Computed values

crystal; case; functional; remark; Hf 4f7/2 XPS peak position on a binding-energy scale zeroed at the adsorbate-free surface's vacuum level and calibrated with one measured line [eV]
hydroxylated monoclinic HfO2(-111), with 2.3 terminal OH and 2.3 bridging OH per nm²; "surface Hf atom (bonded to 6 O, and to Br of the adsorbate; 1.8 Å below the adsorbate-free surface's top heavy atom) beside the adsorbed product of the step O-H* + O-HfBr3* → (O)2HfBr2* + HBr (earlier: HfBr4 binds at O-H and loses Br as HBr), coverage 0.76 per nm²"; PBEsol ΔSCF on r2SCAN+rVV10 geometries; "its lab check passed, but had no case like this; its calibration, in a metal, may not carry over; the product may have lower forms; less sure for a transition metal in a compound"; 21.03